Simulation summary

[DFT (PBEsol)] zirconium trialuminide (Al₃Zr) (I4/mmm), randomly distributed Al_Zr substitutional defects, Strukturbericht D023, 5.8 defects/100 lattice sites = 23% of Zr sites: N(EF) = 0.36 states/(eV atom)
[r2SCAN meta-GGA] nickel monosilicide (NiSi) (Pnma), substrate-free layer, 0.84 nm thick, parallel to the (001) plane, 12 atomic layers, Si termination top and bottom, bulk-truncated d12(Si–Ni) = 0.59 Å, ordered F adatoms (5.9 nm⁻²) on the top face only: density of states at the Fermi energy per conductor atom = 0.407 states/(eV atom)
[DFT (PBEsol)] iridium monosilicide (IrSi) (Pnma), randomly located oxygen interstitial defects (O_i), 12.0 for every 100 atomic sites of the perfect crystal (remark: a cell changed shape, which a film might not allow): N(EF) = 0.26 states/(eV atom)
[r²SCAN on PBEsol geometries] ruthenium monosilicide (RuSi) (Pm-3m), randomly distributed Si_Ru substitutional defects, concentration 12% on the ruthenium sublattice, 6.1 per 100 sites overall (remark: many defects may have changed form on relaxing; not fully relaxed): N(EF) = 0.21 states/(eV atom)
[r²SCAN on PBEsol geometries] vanadium trialuminide (Al₃V) (I4/mmm), random distribution of aluminum vacancies, D022 structure, 6.2 per 100 lattice sites, or 8% of the Al sites, begun with parallel moments (remark: a cell changed shape, which a film might not allow; this functional tends to overestimate metals' moments): N(EF) = 0.24 states/(eV atom)
[r²SCAN on PBEsol geometries] HfSi (Pnma), antisite disorder, long-range order parameter 0.75, where 1 is ordered and 0 random (remark: the lattice partly rebuilt itself on relaxing; a cell changed shape, which a film might not allow): N(EF) = 0.44 states/(eV atom), E − E_perfect per atom = 0.359 eV/atom
[DFT (PBEsol)] TiSi2 (Fddd), randomly placed B atoms on Si sites, 2.9 per 100 lattice sites, or 4% of the Si sites: N(EF) = 0.40 states/(eV atom)
[PBEsol + non-self-consistent spin-orbit coupling on rescaled r²SCAN geometries] tungsten disilicide (WSi₂) (I4/mmm), substrate-free layer, 2.27 nm thick, parallel to the (110) plane, 10 monolayers: N(EF) = 0.317 states/(eV atom)
[PBEsol + non-self-consistent spin-orbit coupling on rescaled r²SCAN geometries] palladium silicide (Pd₂Si) (P-62m), substrate-free layer, 0.32 nm thick, parallel to the (11-20) plane, thickness: 5 atomic layers, non-equivalent faces, top termination: Pd, cut 0.44 Å above the next Pd layer: N(EF) = 0.476 states/(eV atom)
[DFT (PBEsol)] WC (P-6m2), randomly placed Cl atoms on C sites, 11.8 per 100 lattice sites, or 24% of the C sites: N(EF) = 0.39 states/(eV atom)
[r2SCAN meta-GGA] Au (Fm-3m), free-standing 1.56 nm diameter [100] nanowire, 45 atoms per repeat: N(EF) = 0.234 states/(eV atom)
[LDA on PBEsol geometries] lithium aluminide (LiAl) (Fd-3m), randomly distributed Li_Al substitutional defects, concentration 12% on the aluminum sublattice, 6.2 per 100 sites overall: N(EF) = 0.18 states/(eV atom)